First-principles data

r2SCAN meta-GGA run on hafnon (HfSiO4), Br_O center (remark: this charge state isn't settled) finished: distance from the Br atom to its nearest neighbour, Si (charge +1) = 2.17 Å, displacement of the Br atom from the lattice site (charge +1) = 0.41 Å, distance from the Br atom to its nearest neighbour, Hf (charge 0) = 2.46 Å, displacement of the Br atom from the lattice site (charge 0) = 0.30 Å, distance from the Br atom to its nearest neighbour, Hf (charge -1) = 2.47 Å, displacement of the Br atom from the lattice site (charge -1) = 0.31 Å